DFT results

When Co3GaIn3 (R-3m) is calculated with PBEsol+DMFT, the computed bandgap is 0.0 eV. We ran MACE-MPA-0 (machine-learned potential) on Ti3Mn5In (Imm2) and found that its ΔEf is -0.1 eV per atom. When Cl₂PSbSr₄ (P2/m) is calculated with TM, the average volume per atom is 32 Å3/atom. We ran r2SCAN on Ga_In⁰ (next to 4 P) in GaIn₃P₂Sb₂ (R3m) (32-atom cell) and found that its DOS near EF (about ±0.4 eV) is 0.038 states/eV per atom.